r2SCAN meta-GGA predicts that monoclinic Ba2 O5 Y2 (C2/m) (at 600 K) has a lattice contribution to the thermal conductivity along a within one grain of size 100 nm of 2.0 W m-1 K-1, a κ_L ∥ b (within one 100 nm grain) of 2.1 W m-1 K-1 and a single-grain lattice thermal conductivity κ_l (c axis, 100 nm grain) of 1.6 W m-1 K-1.

r2SCAN meta-GGA gives tetragonal Ca1 Ga2 N2 Sr1 (P4mm) (at 300 K) (remark: metallic, and in good metals electrons carry most of the heat; the lattice part leaves out scattering by electrons, so may be too high) a lattice contribution to the thermal conductivity along a within one grain of size 100 nm of 2.5 W m-1 K-1, a κ_L ∥ b (within one 100 nm grain) of 2.5 W m-1 K-1 and a single-grain lattice thermal conductivity κ_l (c axis, 100 nm grain) of 1.4 W m-1 K-1.